{"compound": "RuAl(110) (clean surface)", "system": "Co atom (bonded to 5 C and Co) of intact adsorbed dicobalt hexacarbonyl tert-butylacetylene, 1.00 nm⁻² coverage", "method": "RPBE ΔSCF on r2SCAN+rVV10 geometries", "remark": "its lab check passed, but had no case like this; its calibration, in a metal, may not carry over; at best metastable, as a reacted form is lower; less sure for a transition metal in a compound", "EB(Co 2p3/2) (EF = 0, calibrated to one experimental line) [eV]": 780.03}
{"compound": "bare Co(0001) slab", "system": "surface Co atom (bonded to H and 9 Co; level with the adsorbate-free surface's top heavy atom; one of 2 alike) beside reacted SiHCl3 (split into Cl2Si (on Co), H (on Co) and Cl (on Co)), 1.19 nm⁻² coverage", "method": "PBEsol ΔSCF on r2SCAN+rVV10 geometries", "remark": "its lab check passed, but had no case like this; its calibration, in a metal, may not carry over; other products may be lower; about the mean of a spin-split line", "EB(Co 2p3/2) (EF = 0, calibrated to one experimental line) [eV]": 778.18}
{"compound": "bare CoSi2(111), ending in a Si-Co-Si trilayer", "system": "surface Co atom (bonded to H and 7 Si; 0.6 Å below the adsorbate-free surface's top heavy atom) beside reacted SiH2(NEt2)2 (split into C8H21N2Si (on Co and Si) and H (on Co)), coverage 0.91 per nm²", "method": "r2SCAN ΔSCF on r2SCAN+rVV10 geometries", "remark": "its lab check passed, but had no case like this; its calibration, in a metal, may not carry over; other products may be lower", "EB(Co 2p3/2) (EF = 0, calibrated to one experimental line) [eV]": 778.56}